Formula  Space group  System  Method  Result  lab value
pyrite-type ruthenia  -  -  PBEsol+DMFT  long-time d-shell moment in the paramagnet (maximum over sites) 0.529 Bohr magnetons; largest instantaneous d-electron local moment 1.677 Bohr magnetons  -
TaNb2VC2  #156  (11-20) surface plane, 6.1 Å film  rev-vdW-DF2  vacuum work function 3.58 eV  -
YPt2In  -  (010) film, about 9 Å thick (on the ordered crystal's own axes), with Al for the outermost In  HISS  density of electronic states g(E) within roughly 0.2 eV on either side of the Fermi level 0.389 states/eV per atom  -
Ti2SnN  R3m  (11-20) surface, 6.1 Å film  PET-MAD-S 1.6 (machine-learned potential)  surface energy γ 1.83 J m⁻²  -
SrNiGe2  Cmmm  (100) surface, 6.2 Å film  r²SCAN  average nearest-neighbor distance ⟨dNN⟩ 2.609 Å; extent of the slab's atomic coordinates along the surface normal 4.642 Å; minimum distance between any two atoms 2.319 Å  -
MgYPt2  #123  -  GGA-PBEsol  mean atomic volume 18.1 A^3/atom  -
ScBr2I  C2/m  sheet, 1 layer  rVV10  ΔEf -1.81 eV/atom  -
Ta3AlC2 MAX phase  -  -  r²SCAN  lattice parameter along the a axis 3.086 Å; c-axis lattice parameter 19.21 Å  a = 3.09, c = 19.15 Å (MAX phase)
TiNi4Al5  #123  (110) surface plane, 4.0 Å film  r²SCAN  magnetic moment per atom 0.05 μ_B/atom  -
LaIr3Ni2  P6/mmm  Fe substituting for Ni, 1 in 12  r²SCAN  substitution energy E_sub 0.27 eV  -
TiGa2  #141  (001) surface plane, 18.1 Å film  HSE  vacuum work function 4.06 eV  -
TiCu2Al  #225  germanium on the titanium site, 1 in 8  r2SCAN+SOC  density of electronic states g(E) within roughly 0.4 eV on either side of the Fermi level 0.350 states/eV per atom  -